Computed values

Calculations on the fcc Cu Σ19(331)[1$\bar{1}$0] STGB containing a solute W atom (solute swapped for a Cu atom 3.5 Å from the plane of the boundary, one per 1.11 nm² of boundary area) with r²SCAN (remark: this method missed its lab check) yield a segregation energy from a substitutional site in bulk Cu (negative if bound) of 0.05 eV.

With r²SCAN, we obtain for Cl at the coincidence interface of Cu(111) with W(110) (substituting for Cu 1.2 Å from the interface plane, one solute atom per 1.11 nm², matched at 10:8 surface cells, rotated by 5.3°, W strained by -0.3% and -2.3%) (remark: not checked against measurements; an idealized interface, with no sites tried inside the W) a segregation energy from a substitutional site in bulk Cu (negative if bound) of -0.20 eV.

Calculations on V at the Cu/TaN coincidence phase boundary, (111) plane of Cu against the N-terminated (0001) plane of WC-type TaN (interfacial solute density of one atom per 0.66 nm², 4:3 surface cells in coincidence at 30°, TaN side strained by -0.6% and -0.6%) with r²SCAN (remark: not checked against measurements; an idealized interface, with no sites tried inside the TaN; the two sides sheared, so it depends on the coverage) yield a segregation energy from a substitutional site in bulk Cu (negative if bound) (most stable site) of -2.68 eV.

Calculations on Zr-segregated Cu(111)/3C-SiC($\bar{1}$$\bar{1}$$\bar{1}$) coincidence interface, C-terminated (interfacial solute density of one atom per 0.72 nm², 13:9 surface cells in coincidence at 13.9°, SiC side strained by -1.4% and -1.4%) with RPBE (remark: not checked against measurements; an idealized interface, with no sites tried inside the SiC) yield a segregation energy from a substitutional site in bulk Cu (negative if bound) (most stable site) of -1.95 eV.

With r²SCAN, we obtain for interfacial La at coincident Cu(111)/Ru(0001) (substitution on the most open Cu site at one solute atom per 0.72 nm², 13:12 surface-cell supercell, twisted 16.1°, Ru strained by -2.7% and -2.7%) (remark: not checked against measurements; an idealized interface, with no sites tried inside the Ru) a segregation energy from a substitutional site in bulk Cu (negative if bound) of -1.19 eV.

Calculations on Mg at the coherent interface of Cu(111) with two sheets of h-BN (substituting on the most compressed Cu site, one solute atom per 0.66 nm², matched at 1:1 surface cells, rotated by 0°, BN strained by 0.7% and 0.7%) with r²SCAN+rVV10 (remark: not checked against measurements; an idealized interface, with no sites tried inside the BN) yield a segregation energy from a substitutional site in bulk Cu (negative if bound) of -0.03 eV.

Calculations on Rh segregant at the coincidence interface between Cu(111) and β-Si$_3$N$_4$(0001) (interfacial solute density of one atom per 0.50 nm², 9:1 surface cells in coincidence at 0°, Si$_3$N$_4$ side strained by -0.3% and -0.3%) with r²SCAN (remark: not checked against measurements; an idealized interface, with no sites tried inside the Si3N4) yield a segregation energy from a substitutional site in bulk Cu (negative if bound) (most stable site) of -0.31 eV.

With r²SCAN+rVV10, we obtain for Cl at the coincidence interface of Cu(111) with two sheets of 2H-MoS2 (one solute atom per 1.04 nm², matched at 19:12 surface cells, rotated by 6.6°, MoS2 strained by -0.2% and -0.2%) (remark: not checked against measurements; an idealized interface, with no sites tried inside the MoS2) a segregation energy from a substitutional site in bulk Cu (negative if bound) (most stable site) of -1.42 eV.